{"formula": "(001) rutile-type manganese(II) fluoride surface", "case": "9.9 Å film", "xc": "GGA-PBEsol", "remark": "not the ground state", "surface energy per unit area [J/m2]": 0.58}
{"formula": "Hf2CSi", "sg": "Pmn2_1, No. 31", "case": "Al incorporated on the Si sublattice (Al(Si)), 1 in 8", "xc": "PET-OMat-S (machine-learned potential)", "substitution energy [eV]": 0.70}
{"formula": "Si4GeC3", "sg": "P-43m, No. 215", "xc": "PET-MAD-S 1.6 (machine-learned potential)", "maximum phonon frequency at Γ (simulation cell) [1/cm]": 704.2, "SiGe–SiC mixing energy (F-43m endmembers as reference) [meV atom⁻¹]": 417.4}
{"formula": "PbSiC2", "sg": "P3m1, No. 156", "xc": "HSE06@PBE", "calculated energy gap [eV]": 0.99}
{"formula": "YCI", "sg": "C2/m, No. 12", "xc": "PBE+D3(BJ)", "average layer-to-layer distance [angstrom]": 10.36}
{"formula": "wurtzite ZnTe", "sg": "P63mc", "case": "(11-20) surface, 6.5 Å film", "lab value": "ZnTe (F-43m): ionisation energy 5.79 eV", "xc": "GGA-PBE", "ionisation energy [eV]": 5.49}
{"formula": "(010) silver copper sulfide surface", "sg": "Cmcm, No. 63", "case": "13.5 Å film", "xc": "r2SCAN meta-GGA", "remark": "doubtful: it includes the strain energy of another functional's geometry", "surface energy per unit area [J/m2]": 0.46}
{"formula": "ordered Ga2SeS0.5Te1.5", "sg": "Cm, No. 8", "xc": "PBE+D3", "calculated energy gap [eV]": 0.00}
{"formula": "HfNi", "case": "(010) surface slab, about 15 Å thick", "xc": "GGA-PBE", "N(E) within ~0.2 eV of E_F [states/eV per atom]": 0.735}
{"formula": "SnSb2Te4", "sg": "R-3m", "case": "sheet, 2 layers", "xc": "TPSS", "electron affinity (EA) [eV]": 4.25}
{"formula": "(11-20) Pb3S2Se surface", "sg": "P-3m1, No. 164", "case": "8.4 Å film", "xc": "HSE06 hybrid DFT", "ionisation energy [eV]": 5.02}
{"formula": "WGeSn", "sg": "C2/m, No. 12", "xc": "GGA-PBEsol", "cell length a [angstrom]": 9.311, "b-axis lattice constant [angstrom]": 3.407, "c-axis lattice parameter [angstrom]": 6.965, "ρ_calc [g/cc]": 12.16, "average nearest-neighbor distance [angstrom]": 2.723, "cell angle beta (conventional cell) [degrees]": 111.9}